Computed values

compound & symmetry & functional & net spin moment [Bohr magnetons per atom] \\
\hline
C7H14CuN4S2 & P21 & r2SCAN+rVV10 & 0.04 \\
La3YMg2 & P2/m & r2SCAN meta-GGA & 0.00 \\
Rb2NaCeF8 & I-4m2 & r2SCAN meta-GGA & 0.08 \\
Mn3N & P6322 & r2SCAN meta-GGA & 0.00 \\